Computed values

- In2AlP2Sb (space group Imm2, #44), +1.5% biaxial strain in the (100) plane: PET-OMAD-S (machine-learned potential) (remark: without LO-TO splitting) highest phonon wavenumber at q = 0 (without LO–TO splitting) 371 cm⁻¹